In2Al2P3Sb in Pmm2 | PET-OMat-S+D3(BJ) (machine-learned potential) | bulk modulus 66 GPa
VMoC2 in R3m | HSE12s | bulk modulus 377 GPa
Cu2GeSTe2 in Imm2 | HSE06 | bulk modulus 59 GPa
NiAgY in Imma, no. 74 | PBEsol | bulk modulus 109 GPa
Cs4Zn4AsP3 in Imm2 | MACE-MPA-0 (machine-learned potential) | bulk modulus 32 GPa
BiY2SbS6 in Pm, no. 6 | PET-OMAD-S (machine-learned potential) | bulk modulus 61 GPa
SnVS2Se2 in P-3m1, no. 164 | HSE06+D3(BJ) | bulk modulus 50 GPa
YNiZn4 in P-6m2 | MACE-MPA-0 (machine-learned potential) | bulk modulus 91 GPa
NbMg4S5 in I4/m, no. 87 | MACE-MPA-0 (machine-learned potential) | bulk modulus 84 GPa
Y4CuIr3 in Im-3m | PBEsol | bulk modulus 127 GPa
ordered W1.5Mo3.5Ta in Immm, no. 71 | PET-OMAD-S (machine-learned potential) | bulk modulus 258 GPa
BiAuKRb in P21/m, no. 11 | BEEF-vdW | bulk modulus 13 GPa
NaAcSbH in P-6m2 | PBEsol | bulk modulus 51 GPa
Cd2BaO3 in P-3m1, no. 164 | optPBE-vdW | bulk modulus 98 GPa
NiAsS4 in C2/m, no. 12 | rVV10 | bulk modulus 44 GPa
Ba2GeO4 in Ama2 | SevenNet-l3i5 (machine-learned potential) | bulk modulus 62 GPa